optB88-vdW predicts that Zr3Hf2InN4 (C2/m) has a near-Fermi-level density of states (DOS, window half-width ≈ 0.4 eV) of 0.512 states/eV per atom. HSE06 gives a (001)-oriented Zn5Mn2 surface (C2/c) (10.2 Å slab) (remark: not the ground state) a near-Fermi-level density of states (DOS, window half-width ≈ 0.2 eV) of 0.325 states/eV per atom, a spin polarisation near the Fermi level of -23.04 % and a maximum site-projected spin moment of 4.493 Bohr magnetons. r²SCAN+D4 gives K2HF (R-3m) a calculated min. direct gap of 4.894 eV. B3LYP gives In substituting for Cd (site 3 of 6) in Cd3SSe2 (P3m1) (1 in 18) (remark: doubtful) a net μ_spin per cell of 0.000 Bohr magnetons and a maximum site-projected spin moment of 0.000 Bohr magnetons.